formula	system	theory	conduction band minimum below the vacuum level [eV]
ordered HfSe0.25S1.75	isolated sheet	PBE	5.14